DFT results

We ran r²SCAN on Sc2Zr3Ge4 in Pnma and found that its G-modulus is 53 GPa and its elastic modulus is 136 GPa.
When RbYS2 in R-3m is calculated with HSE, the calculated min. direct gap is 3.99 eV.
We ran r²SCAN on a neutral Zn vacancy in Cu4CdZnSn2S8 in P-42m (Zn-rich) and found that its energy of formation is 2.16 eV.
We ran HSE on Rb6OBr4 in R-3c and found that its calculated min. direct gap is 2.86 eV.
When K₂PtIn in #160 is calculated with r²SCAN, the formation enthalpy is -0.29 eV atom⁻¹.
When Bi₃SbS₆ in #11 is calculated with r2SCAN+D4, the bulk modulus B0 is 31 GPa.
When Ge(TeO₃)₂ in #14 is calculated with HSE06+D3, the calculated band gap is 5.28 eV.
When KAu2Sn in Pnma is calculated with r²SCAN, the average volume per atom is 25.8 Å^3/atom.
We ran r²SCAN on Sm₂O₂Te in #139 (remark: 4f levels left out) and found that its calculated band gap is 1.81 eV.
We ran r²SCAN on monoclinic Sr₂ZnWO₆ and found that its effective static dielectric constant seen by a point charge is 28.1.
We ran BEEF-vdW, on RPBE's structures on a (211)-oriented CaPd₄Si₂ surface in #136 (slab: large) and found that its BEEF-vdW oxygen adsorption energy E_ads is -1.40 eV.
When Dy₄Se₇ in #7 is calculated with r²SCAN, the formation enthalpy is -1.96 eV atom⁻¹.
When Hf₃Mn₈Al in #156 is calculated with r²SCAN, the average volume per atom is 15.2 Å^3/atom.
When Ni₂₇GeSi₂₆ in #221 is calculated with r²SCAN, the net magnetization is 0.00 Bohr magnetons per atom.
When MgRhIn₄ in #140 is calculated with r2SCAN+rVV10, the G-modulus is 21 GPa and the elastic modulus is 57 GPa.
When Cu₈Mg₁₆PtIn₇Se₃₂ in #1 is calculated with r2SCAN+rVV10, the largest site-resolved magnetic moment is 0.81 μ_B, the saturation magnetization is 0.00 T, the absolute value of the spin polarization at EF is 0.00 % and the energy advantage of parallel spin alignment over the best alternative arrangement is -18 meV per magnetic atom.
We ran r2SCAN+rVV10, against HSE06's band edges on Ge_As in Ba₃TaAs₃O in #62 and found that its acceptor charge transition level referenced to the VBM is 0.78 eV, its energy separation between the deepest defect level and the nearest band edge is 0.78 eV, its defect emission peak energy is 0.65 eV and its classical carrier capture barrier ΔEb is 0.50 eV.
We ran r2SCAN+rVV10 on Ho₃Pt₄Al₄ in #71 and found that its average volume per atom is 18.5 Å^3/atom.
We ran r²SCAN on a (202̄1)-oriented LaMg₂ZnP₃ surface in #194 (remark: may be polar) and found that its γ_surf is 0.87 J/m2.
We ran r²SCAN on the (001) surface of YB2C2 in P4/mbm and found that its γ_surf is 1.77 J/m2.
When ordered Mg₀.₅Zn₀.₅Se in #115 is calculated with HISS, the HISS-predicted energy gap is 3.39 eV and the calculated HISS minimum direct gap minus fundamental gap is 0.00 eV.
We ran r²SCAN on PrTh₃₁ in #221 (non-spin-polarized) (remark: 4f levels left out) and found that its calculated band gap is 0.00 eV.
We ran the study of adsorption in HSE06 (starting from r2SCAN's structures) on a (201̄)-oriented Y₃RuGe₃ surface in #12 and found that its DFT-HSE06 adsorption energy of atomic oxygen is -1.316 eV.
We ran HSE06+D3 on Ge2Sb2Se5 in P-3m1 and found that its formation enthalpy is -0.24 eV atom⁻¹.
When Pt₂InSb in #187 is calculated with r²SCAN, the ρ is 12.76 g/cc, the decomposition energy ΔEd (compound minus competing phases) is -1 meV/atom, the cohesive energy is 4.65 eV atom⁻¹ and the density of states at the Fermi level is 0.36 per eV per atom.
We ran r2SCAN+rVV10 on ordered CdTe₀.₇₅S₀.₂₅ in #215 and found that its bulk modulus B0 is 47 GPa.
When CaZn₇O₈ in #156 is calculated with HSE, the calculated band gap is 2.80 eV.
When MgHg2Cd2Se5 in I-4m2 is calculated with G0W0 with spin-orbit coupling, the calculated band gap is 0.98 eV.
When NaCd₂InTe₄ in #121 is calculated with r2SCAN+rVV10, the formation enthalpy is -0.60 eV atom⁻¹.
We ran HSE on pyrite-type RuS₂ in #205 and found that its calculated band gap is 1.71 eV. Measurements on it find a band gap of 1.3 eV.
When the (10-11) surface of SrBi3Fe3TiO12 in R3 is calculated with r2SCAN+U, the γ_surf is 1.05 J/m2.
When a (221̄)-oriented Ti₅O₂ surface in #15 is calculated with r²SCAN, the E_vac − EF is 3.88 eV.